[r2SCAN meta-GGA] near-interface oxygen vacancy at Al2O3/4H-SiC(0001), 0.8 Å into the amorphous Al2O3 from interface 1, the Si face, (0001), of 4H-SiC against Al2O3 (remark: one site in one model; a metastable level in HSE06; includes a wider rearrangement of the stack; the same calculation in HSE06 missed its lab check): +1/0 trap level above the valence band edge of 4H-SiC = 0.68 eV
[TASK] B on Si's site with added H near the interface of nitrided SiO2 on 4H-SiC(11-20), 1.9 Å into the 4H-SiC from interface 1 (remark: one site in one model; one charge is only metastable; the same calculation in HSE06 missed its lab check): +2/+1 trap level above the valence band edge of 4H-SiC = -0.44 eV, +1/0 trap level above the valence band edge of 4H-SiC = -0.73 eV, 0/-1 trap level above the valence band edge of 4H-SiC = 3.34 eV